Computed values

Ga$_{3}$Sb$_{2}$ (P$\bar{3}$m1) / r²SCAN / formation energy: 0.06 eV per atom
Ti$_{2}$PtLiIn$_{2}$ (P$\bar{6}$m2) / BEEF-vdW / formation energy: -0.27 eV per atom
CaHfPt$_{2}$Sn (I$\bar{4}$m2) / PET-OMat-S (machine-learned potential) / formation energy: -0.84 eV per atom
AsCd2ClI2Mg (Pm) / LDA / formation energy: -0.85 eV per atom
Mg$_{4}$Cu$_{3}$In (P4/mmm) / LDA (remark: doubtful: it includes the strain energy of another functional's geometry) / formation energy: -0.05 eV per atom
BaSrAlGe (Amm2) / PET-OMat-S (machine-learned potential) / formation energy: -0.42 eV per atom
Cs2NaGaCl6 (Fm-3m) / PET-OMAD-S (machine-learned potential) / formation energy: -1.69 eV per atom
CaNiOS (Cmc21) / HSE (remark: doubtful: it relaxed to a cell whose proportions differ from the given one's by over 8%) / formation energy: -1.49 eV per atom
TlZnInCl$_{6}$ (P312) / GGA-PBEsol / formation energy: -1.14 eV per atom
Pb5Ge3Si2 (R3m) / mBEEF (remark: doubtful: it includes the strain energy of another functional's geometry) / formation energy: 0.29 eV per atom
Cu2ZnSiO4 (I-4) / GGA-PBEsol / formation energy: -1.45 eV per atom
CdGa4Sb4Te (R3m) / optB88-vdW / formation energy: -0.19 eV per atom